formula & symmetry & system & functional & result \\
\hline
InGaP2 & P3m1 & on the lattice of InGaAs2 & PET-OMat-S (machine-learned potential) & elastic constant C44 29.43 GPa; Poisson's ratio (Hill) 0.123; polycrystalline longitudinal sound velocity 4.487 km s⁻¹; polycrystalline transverse sound velocity 2.941 km s⁻¹; elastic-constant Debye temperature TD 320.7 K \\
As4 Ga8 N1 P3 & R3m, rhombohedral & - & GFN1-xTB (tight binding) & elastic constant C44 30.21 GPa; Poisson's ratio (Hill) 0.278; estimated Vickers hardness (empirical correlation) 5.034 GPa; polycrystalline longitudinal sound velocity 4.877 km s⁻¹; polycrystalline transverse sound velocity 2.704 km s⁻¹; elastic-constant Debye temperature TD 320.3 K \\
InAl4P5 & R3m & - & GFN1-xTB (tight binding) & elastic constant C44 29.10 GPa; Poisson's ratio (Hill) 0.294; estimated Vickers hardness (empirical correlation) 4.996 GPa; polycrystalline longitudinal sound velocity 6.374 km s⁻¹; polycrystalline transverse sound velocity 3.444 km s⁻¹; elastic-constant Debye temperature TD 405.5 K \\
Hf1 S8 Si2 Zr1 & P422, tetragonal & - & PET-MAD-S 1.6 (machine-learned potential) & elastic constant C44 48.80 GPa \\